[r²SCAN on HSE06 geometries] diamond cubic Si [Fd-3m], Zn on Si's site next to interstitial O, charge -1, spin 1/2, about Cs symmetry, nucleus: Si with 4 Si at 2.36 to 2.37 Å, 3.87 Å from the atom with the most spin, mean of 2 alike: integrated spin magnetization in the atom's Voronoi volume = 0.028 electrons